Computed values

[r²SCAN] Pb4Cd3TeS2Se4 (Cm): effective mass of electrons = 0.40 m_0
[r2SCAN+SOC] NbPt2 (Immm), sodium substitutional on niobium, site fraction 1/9: density of states within about 0.4 eV of the Fermi energy = 0.581 states/eV per atom
[HSE] Y2TaNbSi2 (P-4m2), neutral Ta interstitial, 24-atom cell, from the pure elements (remark: doubtful: it includes the strain energy of another functional's geometry): energy of formation = 4.69 eV
[PET-OMat-S+D3(BJ) (machine-learned potential)] Sr2ZnAsSb (Cmc21): bulk modulus K = 37 GPa
[Stillinger-Weber (force field)] Cd4HgS4Se (Imm2): average volume per atom = 25.5 A^3/atom
[r²SCAN] ordered Sn0.4Si0.1Ge0.5 (Cm), neutral vacant tin site (site 3 of 4), supercell size: 30 atoms, reference: pure elements: energy of formation = 1.70 eV
[r²SCAN] ordered Cd0.5Hg0.5S(100) surface (Pna21), 14.3 Å thick film: ionization potential (IP) = 5.96 eV
[HSE06+D3(BJ)] Cd2ZnS2Se (Cm), Au substituting for Zn, 1 in 5: calculated width of the largest electronic gap close to E_F = 1.118 eV, total magnetic moment per cell = 1 μB, largest single-site spin moment (m_max) = 0.238 μB
[GGA-PBEsol] TaVW4Mo2 (P-4m2), neutral tungsten on the molybdenum site, supercell size: 32 atoms, reference: pure elements: energy of formation = 0.06 eV
[GFN1-xTB (tight binding)] NbW3S4Se4 (P-6m2), neutral vacant sulfur site (next to 3 W), 36 atoms per supercell (remark: doubtful: it relaxed to a cell whose proportions differ from the given one's by over 8%): density of states within about 0.4 eV of the Fermi energy = 0.403 states/eV per atom
[rVV10] aluminum thiophosphate (C2/m): formation energy per atom = -0.68 eV atom⁻¹
[GGA-PBEsol] SrPdAuGa2 (Cmme), copper substitutional on palladium, site fraction 1/6: density of states within about 0.4 eV of the Fermi energy = 0.474 states/eV per atom